Within PBEsol, AgScSeS (R3m) is found to have a formation energy of -1.12 eV/atom. Within PBEsol, NaSb (P2₁/c) is found to have a formation energy of -0.31 eV/atom. When NaSb (P21/c) is measured, the formation enthalpy is -15.8 kcal/mol, or -0.343 eV/atom (monoclinic, 298 K).